{"compound": "gaseous PbI4", "system": "name: lead tetraiodide", "method": "G0W0@ωB97X-D3(BJ)//ωB97X-D3(BJ)", "remark": "not checked against measurements", "ionization energy of occupied level 2, counted from the highest, degenerate levels grouped [eV]": 10.4, "ionization energy of occupied level 3, counted from the highest, degenerate levels grouped [eV]": 11.9, "ionization energy of occupied level 4, counted from the highest, degenerate levels grouped [eV]": 16.7, "ionization energy of occupied level 5, counted from the highest, degenerate levels grouped [eV]": 21.2, "ionization energy of occupied level 6, counted from the highest, degenerate levels grouped [eV]": 22.4}
{"compound": "gaseous TeO(OH)2", "system": "name: dihydroxooxotellurium", "method": "G0W0@ωB97X-D3(BJ)//ωB97X-D3(BJ)", "remark": "not checked against measurements", "ionization energy of occupied level 2, counted from the highest, degenerate levels grouped [eV]": 10.9, "ionization energy of occupied level 3, counted from the highest, degenerate levels grouped [eV]": 12.2, "ionization energy of occupied level 4, counted from the highest, degenerate levels grouped [eV]": 12.5, "ionization energy of occupied level 5, counted from the highest, degenerate levels grouped [eV]": 12.8, "ionization energy of occupied level 6, counted from the highest, degenerate levels grouped [eV]": 14.4, "ionization energy of occupied level 7, counted from the highest, degenerate levels grouped [eV]": 14.5}
{"compound": "gaseous GaH3(C2H4)", "system": "name: (ethylene)trihydridogallium", "method": "G0W0@ωB97X-D3(BJ)//ωB97X-D3(BJ)", "remark": "not checked against measurements", "ionization energy of occupied level 2, counted from the highest, degenerate levels grouped [eV]": 11.3, "ionization energy of occupied level 3, counted from the highest, degenerate levels grouped [eV]": 14.0, "ionization energy of occupied level 4, counted from the highest, degenerate levels grouped [eV]": 15.5, "ionization energy of occupied level 5, counted from the highest, degenerate levels grouped [eV]": 15.6, "ionization energy of occupied level 6, counted from the highest, degenerate levels grouped [eV]": 17.3, "ionization energy of occupied level 7, counted from the highest, degenerate levels grouped [eV]": 20.5}
{"compound": "gaseous SbMe2(OSiMe3)", "system": "name: dimethyl(trimethylsiloxo)antimony", "method": "G0W0@ωB97X-D3(BJ)//ωB97X-D3(BJ)", "remark": "not checked against measurements", "ionization energy of occupied level 2, counted from the highest, degenerate levels grouped [eV]": 10.0, "ionization energy of occupied level 3, counted from the highest, degenerate levels grouped [eV]": 10.5, "ionization energy of occupied level 4, counted from the highest, degenerate levels grouped [eV]": 10.8, "ionization energy of occupied level 5, counted from the highest, degenerate levels grouped [eV]": 12.2, "ionization energy of occupied level 6, counted from the highest, degenerate levels grouped [eV]": 12.5, "ionization energy of occupied level 7, counted from the highest, degenerate levels grouped [eV]": 13.4}
{"compound": "gaseous SbI3", "system": "name: antimony triiodide", "method": "G0W0@ωB97X-D3(BJ)//ωB97X-D3(BJ)", "remark": "not checked against measurements", "ionization energy of occupied level 2, counted from the highest, degenerate levels grouped [eV]": 9.6, "ionization energy of occupied level 3, counted from the highest, degenerate levels grouped [eV]": 10.4, "ionization energy of occupied level 4, counted from the highest, degenerate levels grouped [eV]": 11.5, "ionization energy of occupied level 5, counted from the highest, degenerate levels grouped [eV]": 12.2, "ionization energy of occupied level 6, counted from the highest, degenerate levels grouped [eV]": 17.2, "ionization energy of occupied level 7, counted from the highest, degenerate levels grouped [eV]": 21.2}
{"compound": "gaseous SnMe3(OAc)", "system": "name: (acetato)trimethyltin", "method": "G0W0@ωB97X-D3(BJ)//ωB97X-D3(BJ)", "remark": "not checked against measurements", "ionization energy of occupied level 2, counted from the highest, degenerate levels grouped [eV]": 10.4, "ionization energy of occupied level 3, counted from the highest, degenerate levels grouped [eV]": 10.5, "ionization energy of occupied level 4, counted from the highest, degenerate levels grouped [eV]": 11.1, "ionization energy of occupied level 5, counted from the highest, degenerate levels grouped [eV]": 11.4, "ionization energy of occupied level 6, counted from the highest, degenerate levels grouped [eV]": 13.5, "ionization energy of occupied level 7, counted from the highest, degenerate levels grouped [eV]": 13.9}